Formula; System; Functional; Remark; Result
TiN/o-Hf₀.₅Zr₀.₅O₂/TiN stack in short circuit ((001)-oriented Pca2_1 film, N-terminated (111) electrodes); 8 cation planes thick, ordered alloy, rock-salt TiN strained to fit the film, abrupt single-domain model, polarization counted from cubic fluorite, with 1/2 O added and 1/2 H added for each outermost cation at its top interface, at the top electrode; TASK on r2SCAN+rVV10 geometries; "the same calculation in r2SCAN+rVV10 missed its lab check; an electrode reconstructed; includes any change in the interface's bonding"; change in electron barrier height on polarisation reversal (pointing away from the electrode minus towards it) 0.96 eV
shorted MIM capacitor with a wurtzite AlN(0001) dielectric and Pt(111) electrodes; 8 cation planes thick, fcc Pt strained to fit the film, single domain, with 1/3 F added for each outermost cation at its top interface, at the top electrode; PBEsol with a finer k-mesh on r2SCAN+rVV10 geometries; "the same calculation in r2SCAN+rVV10 missed its lab check; an electrode reconstructed; an interface reacted; includes any change in the interface's bonding"; change in electron barrier height on polarisation reversal (pointing away from the electrode minus towards it) 0.16 eV
shorted Hf₀.₅Zr₀.₅O₂-based FeCAP (Pca21 phase, (111) orientation) with Pt(111) electrodes; 6 cation planes thick, ordered alloy, fcc Pt strained to fit the film, abrupt single-domain model, polarization counted from cubic fluorite, with Nb in place of all the outermost cations and 1/2 O added for each outermost cation at its top interface, at the top electrode; PBEsol with a finer k-mesh on r2SCAN+rVV10 geometries; "the same calculation in r2SCAN+rVV10 missed its lab check; an electrode reconstructed; rough, as the potential in the film isn't linear; includes any change in the interface's bonding"; change in electron barrier height on polarisation reversal (pointing away from the electrode minus towards it) 0.02 eV
shorted Al₀.₈₆B₀.₁₄N thin-film capacitor (wurtzite structure, (0001) orientation) with WN(0001) electrodes terminated by nitrogen; 8 cation layers, cation-ordered alloy with the minority species in zigzag chains, NiAs-structured WN strained into lattice match with the film, sharp-interface monodomain model; r2SCAN+rVV10; "this method missed its lab check; the electrode is strained by up to 5.5%; an electrode reconstructed; includes any change in the interface's bonding"; "change in electron barrier height on polarisation reversal (pointing away from the electrode minus towards it) -0.52 eV; effective interfacial screening length -0.016 angstrom"
shorted MIM capacitor with a wurtzite Al₀.₆₇Sc₀.₃₃N(0001) dielectric and Mo(110) electrodes; 8 cation planes thick, ordered alloy with zigzag chains of the rarer cation, bcc Mo strained to fit the film, single domain, with 1/3 O added for each outermost cation at its top interface, at the top electrode; LDA on r2SCAN+rVV10 geometries; "the same calculation in r2SCAN+rVV10 missed its lab check; an interface reacted; includes any change in the interface's bonding"; change in electron barrier height on polarisation reversal (pointing away from the electrode minus towards it) 0.16 eV
MFM capacitor at V = 0 (film: Pca21 Hf₀.₅Zr₀.₅O₂ (001), both electrodes: Au (110)); film thickness 8 cation planes, chemically ordered alloy, face-centered cubic gold strained in-plane to match the film, atomically sharp interfaces, single-domain state, P measured from cubic fluorite; LDA on r2SCAN+rVV10 geometries; "the same calculation in r2SCAN+rVV10 missed its lab check; the electrode is strained by up to 6.0%; an electrode reconstructed; includes any change in the interface's bonding"; change in electron barrier height on polarisation reversal (pointing away from the electrode minus towards it) -0.06 eV
a shorted capacitor of polar (Pca21) Hf0.5Zr0.5O2 (001) between W(110) electrodes; 8 cation planes thick, ordered alloy, bcc W strained to fit the film, abrupt single-domain model, polarization counted from cubic fluorite, with Hf in place of all the outermost cations at its top interface, at the top electrode; PBEsol with a finer k-mesh on r2SCAN+rVV10 geometries; "the same calculation in r2SCAN+rVV10 missed its lab check; includes any change in the interface's bonding"; change in electron barrier height on polarisation reversal (pointing away from the electrode minus towards it) -0.45 eV
shorted ZnO thin-film capacitor (wurtzite structure, (0001) orientation) with WN(0001) electrodes terminated by tungsten; 8 cation planes thick, NiAs-type WN strained to fit the film, single domain; RPBE on r2SCAN+rVV10 geometries; "the same calculation in r2SCAN+rVV10 missed its lab check; an interface reacted; carriers spilled into the film in r2SCAN+rVV10, so barriers and fields reflect a pinned band edge, not the interface; includes any change in the interface's bonding"; change in electron barrier height on polarisation reversal (pointing away from the electrode minus towards it) 1.46 eV
Hf₀.₅Zr₀.₅O₂(001) thin-film capacitor (polar Pca21 phase, SrO-terminated SrVO₃(001) electrodes, short-circuited); 8 cation planes thick, ordered alloy, cubic perovskite SrVO3 strained to fit the film, abrupt single-domain model, polarization counted from cubic fluorite; RPBE on r2SCAN+rVV10 geometries; "the same calculation in r2SCAN+rVV10 missed its lab check; the electrode is strained by up to 6.8%; sensitive to spin; includes any change in the interface's bonding"; change in electron barrier height on polarisation reversal (pointing away from the electrode minus towards it) -0.75 eV
RuO₂/o-Hf₀.₅Zr₀.₅O₂/RuO₂ stack in short circuit ((001)-oriented Pca2_1 film, O-terminated (100) electrodes); 8 cation planes thick, ordered alloy, rutile RuO2 strained to fit the film, abrupt single-domain model, polarization counted from cubic fluorite, with 1/2 O added and 1/2 H added for each outermost cation at its top interface, at the top electrode; r2SCAN+rVV10; "this method missed its lab check; sensitive to spin; includes any change in the interface's bonding"; "change in electron barrier height on polarisation reversal (pointing away from the electrode minus towards it) -0.01 eV; effective interfacial screening length -0.001 angstrom"
MFM capacitor at V = 0 (film: Pca21 Hf₀.₅Zr₀.₅O₂ (001), both electrodes: Mo (110)); 8 cation planes thick, ordered alloy, bcc Mo strained to fit the film, abrupt single-domain model, polarization counted from cubic fluorite, with W in place of all the outermost cations and 1 O added for each outermost cation at its top interface, at the bottom electrode; spin-polarized r2SCAN+rVV10 on geometries relaxed without spin; "the same calculation in r2SCAN+rVV10 missed its lab check; includes any change in the interface's bonding"; change in electron barrier height on polarisation reversal (pointing away from the electrode minus towards it) 0.14 eV
MFM capacitor at V = 0 (film: Pca21 HfO₂ (111), both electrodes: Ru (0001)); 6 cation planes thick, hcp Ru strained to fit the film, abrupt single-domain model, polarization counted from cubic fluorite, with 1/2 O removed for each outermost cation at its top interface, at the bottom electrode; LDA on r2SCAN+rVV10 geometries; "the same calculation in r2SCAN+rVV10 missed its lab check; includes any change in the interface's bonding"; change in electron barrier height on polarisation reversal (pointing away from the electrode minus towards it) -0.28 eV
MFM capacitor at V = 0 (film: Pca21 ZrO₂ (001), both electrodes: Mo (110)); 8 cation planes thick, bcc Mo strained to fit the film, abrupt single-domain model, polarization counted from cubic fluorite, with 1/2 O removed and 1/2 F added for each outermost cation at its top interface, at the top electrode; TASK on r2SCAN+rVV10 geometries; "the same calculation in r2SCAN+rVV10 missed its lab check; includes any change in the interface's bonding"; change in electron barrier height on polarisation reversal (pointing away from the electrode minus towards it) -0.30 eV
tetragonal PbZr₀.₅Ti₀.₅O₃(001) thin film (space group P4mm) with vanadium (001) top and bottom electrodes shorted together; 17 cation planes thick, ending in PbO, ordered alloy, bcc V strained to fit the film, single domain; r2SCAN+rVV10; "this method missed its lab check; the electrode is strained by up to 5.3%; an interface reacted; includes any change in the interface's bonding"; "change in electron barrier height on polarisation reversal (pointing away from the electrode minus towards it) 0.36 eV; effective interfacial screening length 0.020 angstrom"
MFM capacitor at V = 0 (film: Pca21 Hf₀.₅Zr₀.₅O₂ (001), both electrodes: Pd (110)); film thickness 8 cation planes, chemically ordered alloy, face-centered cubic palladium strained in-plane to match the film, atomically sharp interfaces, single-domain state, P measured from cubic fluorite; r2SCAN+rVV10; "this method missed its lab check; an electrode reconstructed; includes any change in the interface's bonding"; "change in electron barrier height on polarisation reversal (pointing away from the electrode minus towards it) -0.48 eV; effective interfacial screening length -0.035 angstrom"
tetragonal P4mm PbZr₀.₅Ti₀.₅O₃(001) slab between two Ni-terminated NiAl(001) contacts held at the same potential; 16 cation planes thick, ending in (Zr,Ti)O2 below and PbO above, ordered alloy, CsCl-type NiAl strained to fit the film, abrupt single-domain model, at the top electrode; PBEsol with a finer k-mesh on r2SCAN+rVV10 geometries; "the same calculation in r2SCAN+rVV10 missed its lab check; carriers spilled into the film in r2SCAN+rVV10, so barriers and fields reflect a pinned band edge, not the interface; includes any change in the interface's bonding"; change in electron barrier height on polarisation reversal (pointing away from the electrode minus towards it) 0.88 eV
shorted Hf₀.₅Zr₀.₅O₂-based FeCAP (Pca21 phase, (111) orientation) with Rh(111) electrodes; 6 cation planes thick, ordered alloy, fcc Rh strained to fit the film, abrupt single-domain model, polarization counted from cubic fluorite, with 1 O added for each outermost cation at its top interface, at the top electrode; r2SCAN+rVV10; "this method missed its lab check; includes any change in the interface's bonding"; "change in electron barrier height on polarisation reversal (pointing away from the electrode minus towards it) -0.13 eV; effective interfacial screening length -0.018 angstrom"
shorted capacitor of polar (Pca21) Hf0.5Zr0.5O2 (001) on Ti-ended TiN(111) and under RuAl(110); 8 cation planes thick, ordered alloy, rock-salt TiN and CsCl-type RuAl strained to fit the film, abrupt single-domain model, polarization counted from cubic fluorite, at the top electrode; TASK on r2SCAN+rVV10 geometries; "the same calculation in r2SCAN+rVV10 missed its lab check; includes any change in the interface's bonding"; change in electron barrier height on polarisation reversal (pointing away from the electrode minus towards it) -0.37 eV
Pca2_1 Hf₀.₅Zr₀.₅O₂(001) ferroelectric capacitor with Si-terminated CoSi₂(001) electrodes under short-circuit boundary conditions; cation-ordered alloy, 8 cation planes thick, fluorite-structured CoSi₂ coherently strained to the film, sharp interfaces, no domain walls, polarization with respect to cubic fluorite; RPBE on r2SCAN+rVV10 geometries; "the same calculation in r2SCAN+rVV10 missed its lab check; the electrode is strained by up to 5.1%; includes any change in the interface's bonding"; change in electron barrier height on polarisation reversal (pointing away from the electrode minus towards it) 0.02 eV
wurtzite-type Al₀.₆₇Sc₀.₃₃N(0001) capacitor with Ti-terminated TiN(111) electrodes at zero bias; 8 cation planes thick, ordered alloy with zigzag chains of the rarer cation, rock-salt TiN strained to fit the film, abrupt single-domain model, with Al in place of all the outermost cations at its top interface, at the top electrode; LDA on r2SCAN+rVV10 geometries; "the same calculation in r2SCAN+rVV10 missed its lab check; the electrode is strained by up to 5.6%; includes any change in the interface's bonding"; change in electron barrier height on polarisation reversal (pointing away from the electrode minus towards it) -0.87 eV
a shorted capacitor of polar (Pca21) Hf0.5Zr0.5O2 (001) between RuAl(110) electrodes; 8 cation planes thick, ordered alloy, CsCl-type RuAl strained to fit the film, abrupt single-domain model, polarization counted from cubic fluorite, with 1/2 N added for each outermost cation at its top interface, at the top electrode; PBEsol on r2SCAN+rVV10 geometries; "the same calculation in r2SCAN+rVV10 missed its lab check; includes any change in the interface's bonding"; change in electron barrier height on polarisation reversal (pointing away from the electrode minus towards it) 0.28 eV
a shorted capacitor of wurtzite Al0.67Sc0.33N (0001) between Pt(111) electrodes; 8 cation planes thick, ordered alloy with zigzag chains of the rarer cation, fcc Pt strained to fit the film, abrupt single-domain model, with Ta in place of the metal of the electrode's first plane at its top interface, at the bottom electrode; PBEsol on r2SCAN+rVV10 geometries; "the same calculation in r2SCAN+rVV10 missed its lab check; an electrode reconstructed; includes any change in the interface's bonding"; change in electron barrier height on polarisation reversal (pointing away from the electrode minus towards it) -0.38 eV
shorted MIM capacitor with a wurtzite Zn₀.₆₇Mg₀.₃₃O(0001) dielectric and Rh(111) electrodes; 8-cation-layer monodomain film, zigzag-chain ordering of the minority cation, abrupt interfaces, face-centered cubic rhodium strained to match; RPBE on r2SCAN+rVV10 geometries; "the same calculation in r2SCAN+rVV10 missed its lab check; a band edge is near the Fermi level in r2SCAN+rVV10, so carriers may spill into the film; includes any change in the interface's bonding"; change in electron barrier height on polarisation reversal (pointing away from the electrode minus towards it) -0.56 eV
a shorted capacitor of tetragonal (P4mm) BaTiO3 (001) between Pt(001) electrodes; 17 cation planes thick, ending in BaO, fcc Pt strained to fit the film, abrupt single-domain model, with Sr in place of all the outermost cations at its top interface, at the top electrode; LDA on r2SCAN+rVV10 geometries; "the same calculation in r2SCAN+rVV10 missed its lab check; includes any change in the interface's bonding"; change in electron barrier height on polarisation reversal (pointing away from the electrode minus towards it) 0.36 eV